First-principles data

formula, system, functional, remark, result
gaseous CoF2(NH2), name: amidodifluorocobalt, PBE0-D3(BJ)//ωB97X-D3(BJ), not checked against measurements; a ground state's spin is unsure, adiabatic ionization energy 10.01 eV
gaseous WF4(NCO), name: tetrafluoro(isocyanato)tungsten, ωB97M-V//ωB97X-D3(BJ), not checked against measurements, adiabatic ionization energy 8.51 eV
gaseous TaF3(SMe), name: trifluoro(methanethiolato)tantalum, ωB97M-V//ωB97X-D3(BJ), not checked against measurements, adiabatic ionization energy 7.01 eV
gaseous C6H6N (SMILES [NH]c1ccccc1), -, ωB97M-V//ωB97X-D3(BJ), not checked against measurements, adiabatic ionization energy 7.96 eV
gaseous SiCl3CH2, -, ωB97M-V//ωB97X-D3(BJ), not checked against measurements, adiabatic ionization energy (the cation is rearranged) 8.54 eV
gaseous TiClBr3, name: tribromochlorotitanium, ωB97M-V//ωB97X-D3(BJ), not checked against measurements, adiabatic ionization energy 10.38 eV
gaseous BHF, name: fluorohydridoboron, CCSD(T)//ωB97X-D3(BJ), -, adiabatic ionization energy 7.91 eV
gaseous TaCl3(OSiMe3), name: trichloro(trimethylsiloxo)tantalum, ωB97M-V//ωB97X-D3(BJ), not checked against measurements, adiabatic ionization energy 6.23 eV
gaseous WO2(OtBu), name: (tert-butoxo)dioxotungsten, ωB97M-V//ωB97X-D3(BJ), not checked against measurements, adiabatic ionization energy 8.56 eV
gaseous RhCp(N2), name: (cyclopentadienyl)(dinitrogen)rhodium, B2GP-PLYP-D3(BJ)//ωB97X-D3(BJ), not checked against measurements; a ground state's spin is unsure, adiabatic ionization energy 6.37 eV; vertical electron affinity 1.14 eV; adiabatic electron affinity 1.41 eV
gaseous ZnCl2(AsH3), name: (arsine)dichlorozinc, PBE0-D3(BJ)//ωB97X-D3(BJ), not checked against measurements; DFT may falsely share the charge between the ion's pieces, adiabatic ionization energy (the cation is in loosely held pieces) 9.35 eV
gaseous NiHF, name: fluorohydridonickel, r2SCAN-D4//ωB97X-D3(BJ), not checked against measurements, adiabatic ionization energy (the cation is rearranged) 8.73 eV; vertical electron affinity 1.87 eV; adiabatic electron affinity 1.94 eV; anion vertical detachment energy 2.09 eV
gaseous SeO2F, name: fluorodioxoselenium, ωB97M-V//ωB97X-D3(BJ), not checked against measurements, adiabatic ionization energy (the cation is rearranged) 10.66 eV; vertical electron affinity 4.00 eV; anion vertical detachment energy 4.65 eV
gaseous GeH2Cl2, name: dichlorogermane, B2GP-PLYP-D3(BJ)//ωB97X-D3(BJ), not checked against measurements, adiabatic ionization energy 10.90 eV; adiabatic electron affinity 0.91 eV; anion vertical detachment energy 2.94 eV
gaseous CuO, name: copper monoxide, PBE0-D3(BJ)//ωB97X-D3(BJ), -, adiabatic ionization energy 9.27 eV
gaseous BiH2, name: bismuth dihydride, CCSD(T)//ωB97X-D3(BJ), -, adiabatic ionization energy 8.12 eV
gaseous ReO2H, name: hydridodioxorhenium, B2GP-PLYP-D3(BJ)//ωB97X-D3(BJ), not checked against measurements; a ground state's spin is unsure, adiabatic ionization energy 9.10 eV; vertical electron affinity 2.34 eV; adiabatic electron affinity 2.46 eV
gaseous BFCl, name: chlorofluoroboron, PBE0-D3(BJ)//ωB97X-D3(BJ), -, adiabatic ionization energy 7.97 eV
gaseous RuO4, name: ruthenium tetroxide, ωB97M-V//ωB97X-D3(BJ), not checked against measurements; the double hybrid and the other functionals disagree; spin-contaminated, adiabatic ionization energy 12.07 eV
gaseous SnCl3(OSiH3), name: trichloro(siloxo)tin, ωB97M-V//ωB97X-D3(BJ), not checked against measurements; the ion is at best metastable, adiabatic ionization energy 10.53 eV
gaseous Si(O)HBr, name: bromohydridooxosilicon, PBE0-D3(BJ)//ωB97X-D3(BJ), the ion is at best metastable, adiabatic ionization energy 10.36 eV
gaseous MoO2H2, name: dihydridodioxomolybdenum, B2GP-PLYP-D3(BJ)//ωB97X-D3(BJ), not checked against measurements, adiabatic ionization energy (the cation is rearranged) 8.78 eV; vertical electron affinity 1.50 eV; adiabatic electron affinity 2.12 eV; anion vertical detachment energy 2.52 eV
gaseous GaH2(NHtBu), name: (tert-butylamido)dihydridogallium, ωB97M-V//ωB97X-D3(BJ), not checked against measurements, adiabatic ionization energy 8.12 eV
gaseous [Al(NMe2)3]2, name: tris(dimethylamido)aluminium dimer, ωB97M-V//ωB97X-D3(BJ), not checked against measurements, adiabatic ionization energy (the cation is rearranged) 6.70 eV
gaseous CoOF2, name: difluorooxocobalt, ωB97M-V//ωB97X-D3(BJ), "not checked against measurements; unsure, as CCSD(T) disagrees; spin-contaminated; lacks the spin-orbit correction", adiabatic ionization energy 11.74 eV
gaseous Ga(NEt2), name: (diethylamido)gallium, ωB97M-V//ωB97X-D3(BJ), not checked against measurements, adiabatic ionization energy 7.20 eV
gaseous GaBr3, name: gallium tribromide, r2SCAN-D4//ωB97X-D3(BJ), not checked against measurements, adiabatic ionization energy 10.20 eV; vertical electron affinity 0.82 eV; adiabatic electron affinity 2.13 eV; anion vertical detachment energy 3.21 eV
gaseous SBr2, name: sulfur dibromide, ωB97M-V//ωB97X-D3(BJ), -, adiabatic ionization energy 9.17 eV
gaseous RuO(OH)2, name: dihydroxooxoruthenium, CCSD(T)//ωB97X-D3(BJ), not checked against measurements; a ground state's spin is unsure, adiabatic ionization energy 9.11 eV; vertical electron affinity 1.98 eV; adiabatic electron affinity 2.20 eV
gaseous AlCl3(PH3), name: trichloro(phosphine)aluminium, r2SCAN-D4//ωB97X-D3(BJ), not checked against measurements; DFT may falsely share the charge between the ion's pieces, adiabatic ionization energy (the cation is in loosely held pieces) 9.75 eV
gaseous CrBr4, name: chromium tetrabromide, ωB97M-V//ωB97X-D3(BJ), "not checked against measurements; unsure, as CCSD(T) disagrees; a ground state's spin is unsure", adiabatic ionization energy 10.07 eV
gaseous NiI2, name: nickel diiodide, B2GP-PLYP-D3(BJ)//ωB97X-D3(BJ), not checked against measurements; the ion may have a lower form, adiabatic ionization energy (the cation is rearranged) 9.02 eV